{"compound": "SnSe(111) [Cmcm] with an YCuS₂(100) [Pnma] overlayer, lattice match 2", "method": "r2SCAN+rVV10 with HSE06 band edges", "valence band lineup (YCuS₂ measured from SnSe) [eV]": -1.16, "conduction band lineup (YCuS₂ measured from SnSe) [eV]": 1.01}
{"compound": "MgTiO₃(0001) [R3̄] with a BN(0001) [P6₃/mmc] overlayer", "method": "r2SCAN+rVV10 with HSE06 band edges", "valence band lineup (BN measured from MgTiO₃) [eV]": -0.419, "conduction band lineup (BN measured from MgTiO₃) [eV]": -0.168}
{"compound": "F-43m GaAs(100) on I4/mmm Ba3In2O6(001)", "method": "r2SCAN+rVV10 with HSE06 band edges", "valence band lineup (GaAs measured from Ba₃In₂O₆) [eV]": 2.11, "conduction band lineup (GaAs measured from Ba₃In₂O₆) [eV]": 1.30}
{"compound": "YN(100) [Fm3̄m] with a BAs(110) [F4̄3m] overlayer", "method": "r2SCAN+rVV10 with HSE06 band edges", "valence band lineup (BAs measured from YN) [eV]": -0.488, "conduction band lineup (BAs measured from YN) [eV]": 0.202}